formula; symmetry; case; method; remark; result
monoclinic K3NaN4I2; Cm; -; r²SCAN+SOC; doubtful: it includes the strain energy of another functional's geometry; enthalpy of formation -0.73 eV atom⁻¹
cubic Sr2RuInO6; Fm-3m; lattice parameters set to Sr2RuAlO6 values; HSE12s; -; maximum site-projected spin moment 1.808 μB